First-principles data

[Sr(C2H6O7P2)(H2O)5](aq), square antiprismatic, singlet, ligand bound by 1 alcohol OH and 2 phosphoryl O, protonated at coordinated alcohol O and phosphoryl O ×2; ligand, in any protonation state: 1-hydroxyethane-1,1-diphosphonate
functional: ωB97M-V/SMD//B3LYP-D4 with 12 explicit outer waters
total outer-water charge (IAO): 0.14 e

amorphous InGaZnO4 cooled from the melt at 270 K/ps, O atom (bonded to 1 In, 1 Ga and 2 Zn; 3.64 Å from the defect) at interstitial H (charge -1; as a hydroxyl; nearest metals Ga at 2.4 Å, In at 2.6 Å, In at 2.6 Å, Zn at 3.0 Å and Ga at 3.2 Å)
functional: LAK on r2SCAN geometries
remark: such values missed their lab check; a learned potential made the glass; it may ionize in a larger cell; metals trap two of the electrons, and in HSE06 such forms are almost never as stable as charge +1; includes a lasting rearrangement of the glass
nuclear quadrupole coupling constant C_Q of ¹⁷O: 3.45 MHz

Rh2Si [Pnma, no. 62], rhodium-site vacancy
functional: RPBE + transition-state theory with r2SCAN vibrations
remark: the same calculation in r2SCAN missed its lab check on diffusion in compounds
log10(D_defect,b / cm² s⁻¹) at 300 °C: -9.5

H–O bond cleavage in adsorbed OH on Mo(110), leaving H* and O*
functional: optB88-vdW//rev-vdW-DF2
remark: the same calculation in rev-vdW-DF2 missed its lab check
activation barrier relative to the adsorbed reactant: 0.70 eV

gas-phase reaction Ru(Me-amd)2(CO)2 → RuH(Me-amd)(CO)2 + CH3NC(CH3)NCH2, Me-amd: N,N'-dimethylacetamidinate
functional: optB88-vdW//PBE0-D3(BJ)
remark: the same calculation in ωB97M-V missed its lab check on main-group barriers; the saddle lies below the separated products; a bond opens before this saddle, over an unknown barrier
activation enthalpy at 298 K (one step): 111.7 kJ/mol

atomic F adsorbed on bare tetragonal SrTiO3(001), SrO-ended, 0.83 adsorbates per nm²
functional: rev-vdW-DF2//r2SCAN+rVV10
remark: not checked against measurements; the real surface's reconstruction is left out
adsorption energy (negative if bound): -3.40 eV
binding energy relative to ½ F2 (negative = more stable than ½ F2): -2.23 eV

bare platinum(111) versus amorphous SiO2, OH coverage 4.1 nm⁻², initial uptake of dimethylbis(methylcyclopentadienyl)hafnium with no inhibitor, P_prec = 10 Pa
functional: transition-state theory on optB88-vdW//r2SCAN+rVV10 (no better than guessing on published processes)
remark: r2SCAN+rVV10 missed its lab check on sticking probabilities; first steps on ideal surfaces, not a film's selectivity; one patch of a glass that a learned potential made; the slab has a lower form; this approach missed its lab check on selectivity; uptake on Pt(111) may be too high
base-10 logarithm of the uptake rate on Pt(111) relative to SiO2 at 150 °C: 0.0
base-10 logarithm of the uptake rate on Pt(111) relative to SiO2 at 250 °C: 0.1
base-10 logarithm of the uptake rate on Pt(111) relative to SiO2 at 350 °C: 0.4

amorphous HfO2 with 6.7 OH per nm², reaction [C5H7O2]* + HfCp2Me2 → Me* + [C5H7O2]Hf(C5H5)2Me* (HfCp2Me2 = bis(cyclopentadienyl)dimethylhafnium) at a full inhibitor layer of acetylacetone (enol) (bound by Hacac + OH* → C5H7O2* + H2O; 3.3 per nm²), less one molecule per cell,, 1.19 nm² cell, gas at 10 Pa
functional: transition-state theory on ωB97M-V//r2SCAN+rVV10
remark: not checked against measurements; a product has no bond to the surface, and might desorb; an unconfirmed saddle; one patch of a glass that a learned potential made; the product can fall back, so it assumes a further step that takes 1 s; with estimated vibrations
log10 of the net turnover frequency in s⁻¹ at 150 °C, neglecting competing reactions: -15.6
log10 of the net turnover frequency in s⁻¹ at 250 °C, neglecting competing reactions: -15.7
log10 of the net turnover frequency in s⁻¹ at 350 °C, neglecting competing reactions: -15.7